First-principles data

compound; case; theory; remark; average length of the stretching bonds [Å]
(2×1)-reconstructed Si(100) surface with each dimer atom capped by a single H; band of the symmetric C-H stretch of CH3 bonded to O (2 modes per cell) at the reacting site after the step Si-H* + Si(nPr)(OMe)3 → Si-Si(nPr)(OMe)2* + MeOH, 1.2 nm² cell; GGA-PBEsol; the product may have lower forms; 1.109
α-quartz SiO2(10-10) with 7.6 vicinal silanols per nm²; band of the O-H stretch of weakly hydrogen-bonded OH bonded to Si (5 modes per cell), 1.3 nm² cell; GGA-PBEsol; -; 0.989
(0001) face of beta-Si3N4 carrying 6.0 NH2 sites and 6.0 NH sites per nm²; band of the symmetric N-H stretch of weakly hydrogen-bonded NH2 bonded to Si (4 modes per cell) at the reacting site before the step N-H* + SiMe3(NMe2) → N-SiMe2(NMe2)* + CH4, 1.5 nm² cell; GGA-PBEsol; -; 1.023